Computed values

Ti3Ni5 [P4/mmm] | GGA-PBEsol | frequency of the lowest Γ-point optical mode (negative values denote imaginary frequencies): 90.80 cm^-1
ZnAgHf [P4/nmm] | SevenNet-0 (machine-learned potential) (remark: doubtful: it relaxed to a cell whose proportions differ from the given one's by over 8%) | frequency of the lowest Γ-point optical mode (negative values denote imaginary frequencies): 52.84 cm^-1
Au₆HfMg₅ [C2/m] | MACE-MPA-0 (machine-learned potential) | frequency of the lowest Γ-point optical mode (negative values denote imaginary frequencies): 35.27 cm^-1
K₂HOCl [P2₁/m] | GGA-PBEsol | frequency of the lowest Γ-point optical mode (negative values denote imaginary frequencies): 57.29 cm^-1
Y2HfP3 [I4/mmm] | GGA-PBEsol | frequency of the lowest Γ-point optical mode (negative values denote imaginary frequencies): 88.28 cm^-1
Ag₂Mg₅Ca [Immm] | GGA-PBEsol | frequency of the lowest Γ-point optical mode (negative values denote imaginary frequencies): 80.54 cm^-1
HgMg₂Se₃ [Cc] | MACE-MPA-0 (machine-learned potential) | frequency of the lowest Γ-point optical mode (negative values denote imaginary frequencies): 29.69 cm^-1
Sc₄Te₄Se [C2/m] | GGA-PBEsol | frequency of the lowest Γ-point optical mode (negative values denote imaginary frequencies): 61.54 cm^-1
V4C2PS [P-6m2] | PET-OMAD-S (machine-learned potential) | frequency of the lowest Γ-point optical mode (negative values denote imaginary frequencies): 146.8 cm^-1
Sc₃GeN [P4/mbm] | GGA-PBEsol | frequency of the lowest Γ-point optical mode (negative values denote imaginary frequencies): 95.09 cm^-1
Ni₃La₂Si₂ [C2/m] | GGA-PBEsol | frequency of the lowest Γ-point optical mode (negative values denote imaginary frequencies): 70.30 cm^-1
AuNiPt₄ [P4/mmm] | EAM (force field) | frequency of the lowest Γ-point optical mode (negative values denote imaginary frequencies): 44.54 cm^-1